When rhombohedral ordered Hf0.5Ti0.5C [R-3m] is calculated with DFT (LDA), the D(E) averaged from about 0.2 eV below to about 0.2 eV above EF is 0.149 states/eV per atom.
We ran DFT (PBE) on the (110) surface of CoCuAs4 [P-1] (5.8 Å film) and found that its D(E) averaged from about 0.2 eV below to about 0.2 eV above EF is 0.608 states/eV per atom.
When the monoclinic Cu3Al4(1 0 0) surface [C2/m] (13.1 Å slab) is calculated with DFT (PBE), the D(E) averaged from about 0.2 eV below to about 0.2 eV above EF is 0.346 states/eV per atom.
When a 2D sheet of orthorhombic FeCoSeTe [Pmm2] (layer count 3) is calculated with rev-vdW-DF2 (remark: doubtful), the D(E) averaged from about 0.2 eV below to about 0.2 eV above EF is 0.549 states/eV per atom.
We ran DFT (PBEsol) on the trigonal ordered W0.5Mo0.5C(10-10) surface [P-3m1] (5.1 Å slab) and found that its D(E) averaged from about 0.2 eV below to about 0.2 eV above EF is 0.721 states/eV per atom.
We ran DFT (r2SCAN) on the (110) surface of CoNiSi4 [C2/m] (10.8 Å film) and found that its D(E) averaged from about 0.2 eV below to about 0.2 eV above EF is 0.388 states/eV per atom.
When the (110) surface of Ti3Nb2N5 [I4/mmm] (6.4 Å film) is calculated with DFT (PBEsol), the D(E) averaged from about 0.2 eV below to about 0.2 eV above EF is 0.464 states/eV per atom.
We ran DFT (PBEsol) on the orthorhombic TiMnGa2(1 1 0) surface [Pmmm] (8.8 Å slab) and found that its D(E) averaged from about 0.2 eV below to about 0.2 eV above EF is 0.865 states/eV per atom, its near-EF spin polarization is -7.21 % and its largest local magnetic moment (spin contribution) is 2.692 μ_B.
When a (110)-oriented film of V2CB (thickness ≈ 8 Å, indexed as {100} in the underlying cubic cell, Nb substituted for the outermost V) is calculated with DFT (LDA), the D(E) averaged from about 0.2 eV below to about 0.2 eV above EF is 0.381 states/eV per atom.
We ran PBE+SOC on a (111)-oriented film of In (about 10 Å thick, with strontium in place of the outermost indium) (remark: doubtful) and found that its D(E) averaged from about 0.2 eV below to about 0.2 eV above EF is 0.807 states/eV per atom.
When the α-MoSi2(0 0 1) surface [I4/mmm] (7.9 Å slab) is calculated with LDA (VWN), the D(E) averaged from about 0.2 eV below to about 0.2 eV above EF is 0.535 states/eV per atom.
We ran DFT (r2SCAN) on tetragonal LuNi2B2C [I4/mmm] and found that its D(E) averaged from about 0.2 eV below to about 0.2 eV above EF is 0.481 states/eV per atom.
We ran DFT (PBEsol) on the (010) surface of Pd3P [Pnma] (3.7 Å film) and found that its D(E) averaged from about 0.2 eV below to about 0.2 eV above EF is 0.770 states/eV per atom.
When the (100) surface of HfTiSi2 [Pmn21] (3.7 Å film) is calculated with DFT (PBE), the D(E) averaged from about 0.2 eV below to about 0.2 eV above EF is 0.695 states/eV per atom.
When the (11-20) surface of PtSeTe [P3m1] (7.8 Å film) is calculated with optB88-vdW, the D(E) averaged from about 0.2 eV below to about 0.2 eV above EF is 0.713 states/eV per atom.
When the (110) surface of WMoN [I41md] (7.5 Å film) is calculated with DFT (PBEsol), the D(E) averaged from about 0.2 eV below to about 0.2 eV above EF is 0.612 states/eV per atom.
We ran DFT (PBEsol) on the (010) surface of PtPdSi2 [Pmc21] (12.0 Å film) and found that its D(E) averaged from about 0.2 eV below to about 0.2 eV above EF is 0.454 states/eV per atom.
We ran DFT (PBE) on the cubic Co(1 1 1) surface [Fm-3m] (10.2 Å slab) and found that its D(E) averaged from about 0.2 eV below to about 0.2 eV above EF is 1.135 states/eV per atom, its near-EF spin polarization is -73.77 % and its largest local magnetic moment (spin contribution) is 1.765 μ_B.
We ran DFT (PBEsol) on the face-centered cubic Ag(0 0 1) surface (4.1 Å slab) and found that its D(E) averaged from about 0.2 eV below to about 0.2 eV above EF is 0.323 states/eV per atom.
We ran DFT (PBE) on the orthorhombic ordered Ta0.5Nb0.5N(0 1 0) surface [Pmc2_1] (17.2 Å slab) and found that its D(E) averaged from about 0.2 eV below to about 0.2 eV above EF is 0.366 states/eV per atom.
When the orthorhombic ordered Ta0.5Nb0.5(0 1 0) surface [Cmmm] (9.3 Å slab) is calculated with DFT (PBEsol), the D(E) averaged from about 0.2 eV below to about 0.2 eV above EF is 1.292 states/eV per atom.
We ran DFT (PBEsol) on the tetragonal RuNiGaAl(1 1 0) surface [P4mm] (4.2 Å slab) and found that its D(E) averaged from about 0.2 eV below to about 0.2 eV above EF is 0.851 states/eV per atom.
We ran DFT (r2SCAN) on the tetragonal ThCo2Si2(1 0 0) surface [I4/mmm] (8.0 Å slab) and found that its D(E) averaged from about 0.2 eV below to about 0.2 eV above EF is 0.514 states/eV per atom and its largest local magnetic moment (spin contribution) is 0.000 μ_B.
When a (001)-oriented film of Ba2IrO4 (about 13 Å thick, orientation given in the ordered crystal's axes, with strontium in place of the outermost barium) is calculated with DFT (LDA), the D(E) averaged from about 0.2 eV below to about 0.2 eV above EF is 0.542 states/eV per atom.